First-principles data

According to SevenNet-0 (machine-learned potential), a neutral oxygen-site vacancy (site 1 of 4) in monoclinic TiSi3O8 (space group C2, monoclinic) (24-atom cell, chemical potentials of the pure elements) has a formation enthalpy of 5.5 eV.
At the PET-MAD-S 1.6 (machine-learned potential) level, a neutral zirconium-on-zinc antisite defect in tetragonal ZnZrSc2 (space group P4/mmm, tetragonal) (32-atom cell, chemical potentials of the pure elements) shows a formation enthalpy of 2.1 eV.
At the HSE06 hybrid DFT level, a neutral arsenic-site vacancy (site 6 of 6) in monoclinic Al4GaInAs6 (space group Cm, monoclinic) (36-atom cell, chemical potentials of the pure elements) (remark: doubtful: it includes the strain energy of another functional's geometry) shows a formation enthalpy of 3.6 eV.
According to vdW-DF-cx, a neutral molybdenum-on-tellurium antisite defect (site 1 of 2) in trigonal Mo3ZrS6Te2 (space group P3m1, trigonal) (36-atom cell, chemical potentials of the pure elements) (remark: doubtful: it includes the strain energy of another functional's geometry) has a formation enthalpy of 4.0 eV.
According to MS1, a neutral sulfur-site vacancy (site 3 of 4) in triclinic K2B2S7 (space group P-1, triclinic) (44-atom cell, chemical potentials of the pure elements) (remark: doubtful: it includes the strain energy of another functional's geometry) has a formation enthalpy of 0.6 eV.
At the HSE06+D3(BJ) level, a neutral hydrogen-site vacancy in triclinic AuTeH (space group P-1, triclinic) (36-atom cell, chemical potentials of the pure elements) (remark: doubtful: it includes the strain energy of another functional's geometry) shows a formation enthalpy of 1.5 eV.
According to DFT (PBEsol), a neutral strontium self-interstitial in rhombohedral ZnIrSr2 (space group R3m, rhombohedral) (28-atom cell, chemical potentials of the pure elements) has a formation enthalpy of 1.6 eV.
At the PET-OMat-S+D3(BJ) (machine-learned potential) level, a neutral iodine-on-tellurium antisite defect (next to 1 Cr and 2 Te) in monoclinic CrTe2I (space group C2/m, monoclinic) (24-atom cell, chemical potentials of the pure elements) shows a formation enthalpy of 0.0 eV.
At the DFT (PBEsol) level, a neutral aluminum-on-silicon antisite defect in cubic Al3Co2Si (space group Fd-3m, cubic) (24-atom cell, chemical potentials of the pure elements) shows a formation enthalpy of 0.3 eV.
At the SOGGA level, a neutral lithium-site vacancy (site 2 of 2) in tetragonal AlTlLi2Se4 (space group I-4, tetragonal) (32-atom cell, chemical potentials of the pure elements) (remark: doubtful: it includes the strain energy of another functional's geometry) shows a formation enthalpy of 3.3 eV.
According to DFT (PBEsol), a neutral Pt vacancy (next to 4 Co, 3 Fe and 5 Pt) in FeCoPt2 (space group Cm) (36-atom cell, from the pure elements) has a formation enthalpy of 2.2 eV.
At the AM05 level, a neutral molybdenum-site vacancy (site 1 of 2) in a sheet of Mo2WSe6 (27-atom cell, chemical potentials of the pure elements) (remark: doubtful: it includes the strain energy of another functional's geometry) shows a formation enthalpy of 5.8 eV.
At the r2SCAN meta-GGA level, a neutral phosphorus self-interstitial in tetragonal ordered In0.25Ga0.25Al0.5P (space group I-4, tetragonal) (32-atom cell, chemical potentials of the pure elements) shows a formation enthalpy of 3.5 eV.
At the DFT (PBEsol) level, a neutral sulfur-site vacancy in orthorhombic Cd2OS (space group Pnma, orthorhombic) (32-atom cell, chemical potentials of the pure elements) shows a formation enthalpy of 1.9 eV.
At the r2SCAN+D3(BJ)-ATM level, a neutral cadmium-site vacancy (site 4 of 4) in trigonal ordered Cd0.5Zn0.5S0.125Se0.875 (space group P3m1, trigonal) (48-atom cell, chemical potentials of the pure elements) shows a formation enthalpy of 3.3 eV.
At the PET-OMat-S (machine-learned potential) level, a neutral phosphorus-site vacancy (next to 4 In) in trigonal AlIn5P2As4 (space group P3m1, trigonal) (48-atom cell, chemical potentials of the pure elements) shows a formation enthalpy of 2.1 eV.